First-principles data

1. V_O+N near the SiO2-on-Si(001) interface (model 3), in the amorphous SiO2, 0.4 Å away from interface 1: HSE (remark: one site in one model; one charge is only metastable; the defect moves or rebonds away from this site; its rebonding leaves an atom further out short of a bond; this method missed its lab check) defect level (0/-1) above EV of silicon 1.39 eV